Simulation summary

1. (10-11)-oriented Mn9Pd10Ge8 surface in R3m, No. 160: RPBE (remark: on the Pd3Ge side of (10−11), O next to Mn, H to Mn and Pd) energy of H2O's fragments side by side in RPBE -0.21 eV
2. Pt2Ti4N3 in P-3m1, (0001) surface: RPBE (remark: on (0001), O next to Pt, H to Pt and Ti) energy of H2O's fragments side by side in RPBE 1.12 eV